| Formula | System | Theory | Remark | Highest occupied orbital energy of the initial slab on the absolute vacuum scale [eV] | Energy of the lowest unoccupied state of the initial slab, referenced to vacuum [eV] | E_HOMO of the reacted slab (E_vac = 0, any gas product removed) [eV] |
|---|---|---|---|---|---|---|
| amorphous SiO2 with a surface F coverage of 4.1 nm⁻² | etch step (*O)SiF3 + HCl(g) → *OH + SiClF3(g) (HCl breaking the last Si-O back bond; once the site has reacted with 1 HF), at the Si that starts bonded to F at 1.56, F at 1.57, F at 1.57 and O at 1.61 Å, whose 1.61 Å bond breaks, 1.45 nm² cell | r²SCAN+rVV10 | one edge is a state of the slab's back; one patch of a glass that a learned potential made; one site of one small amorphous model; the surface is metastable, as it has a lower form | -8.87 | -2.41 | -8.95 |